Calculated properties

Compound  System  Method  Remark  Result
interstitial H in the near-interface region of a pseudomorphic Al₀.₂₅Ga₀.₇₅N/GaN(0001) heterostructure  0.1 Å into the Al0.25Ga0.75N from interface 2, the N face, (000-1), of GaN against Al0.25Ga0.75N, bonded to 1 Ga + 1 N at charge +1, bonded to 1 Al + 2 Ga at charge -1, Fermi level at the VBM of GaN, against H2 molecules  HSE06  one site in one model; not checked against measurements  defect formation energy in charge state 0 2.98 eV; defect formation energy in charge state -1 4.88 eV
interstitial Cl in amorphous In-Ga-Zn oxide (In:Ga:Zn = 1:3:6)  at a site where it rests at charge -1 as a chloride ion, with Cl bonded to Zn at 2.53 Å, Ga at 2.58 Å, Zn at 2.71 Å, Zn at 2.77 Å, In at 2.84 Å, Fermi level at the conduction band minimum, against ½Cl2  DD-PBE0  a learned potential made the glass; not checked against measurements; one site in one model  formation energy in charge state -1 -1.37 eV
N-for-O substitution in amorphous In-Ga oxide with 1 In to every 5 Ga  at an O site originally bonded to Ga at 1.83 Å, Ga at 1.85 Å, In at 2.13 Å, Fermi level at the conduction band minimum, against ½N2 and ½O2  HISS  a learned potential made the glass; not checked against measurements, and a related check on crystals missed; one site in one model  formation energy in charge state +1 7.16 eV; formation energy in charge state -1 3.30 eV
Al(CH₃)(ads) on Ru(0001)  -  RPBE//rev-vdW-DF2  the same calculation in rev-vdW-DF2 missed its lab check  formation energy E_f with respect to solid aluminum and gaseous CH₄ and H₂ -0.64 eV
single F-for-O substitution in an amorphous oxide with cation composition In:Ga:Zn = 2:1:3  mean over sites, Fermi level at the conduction band minimum, against ½F2 and ½O2  DD-PBE0  a learned potential made the glass; not checked against measurements; some of its traps are shallow in r2SCAN, and may ionise in a larger cell  formation energy in charge state -1 0.40 eV
F interstitial in amorphous In-Zn-O (In:Zn = 2:1)  at a site where it rests at charge -1 as a fluoride ion, with F bonded to In at 2.13 Å, In at 2.23 Å, In at 2.44 Å, Fermi level at the conduction band minimum, against ½F2  DD-PBE0  a learned potential made the glass; not checked against measurements; one site in one model  formation energy in charge state -1 -3.21 eV
Cl on O's site in amorphous In-Ga-Zn oxide (In:Ga:Zn = 1:1:2)  at an O site originally bonded to Zn at 1.94 Å, Zn at 2.00 Å, In at 2.12 Å, Ga at 2.14 Å, Fermi level at the conduction band minimum, against ½Cl2 and ½O2  DD-PBE0  a learned potential made the glass; not checked against measurements; one site in one model  formation energy in charge state +1 2.45 eV
PO(ads) on Ir(211)  -  RPBE//rev-vdW-DF2  the same calculation in rev-vdW-DF2 missed its lab check  energy of formation from H₂O(g), PH₃(g) and H₂(g) -1.91 eV